Compound, Case, Method, Remark, O 2p share of the extra electron's orbital in the fragmented anion [%], C 2p share of the extra electron's orbital in the fragmented anion [%], Root-mean-square radius of the extra electron's orbital in the fragmented anion [Å]
gaseous AcOnBu, name: butyl acetate, ωB97M-V//ωB97X-D3(BJ), the ion is at best metastable, 70, 25, 2.1